Computed values

At the DFT-PBEsol level, KTaO3 [Pm-3m] (-2% biaxial strain in the (001) plane) (remark: doubtful) shows a hole eff. mass (directional harmonic avg.) of 1.398 m_e.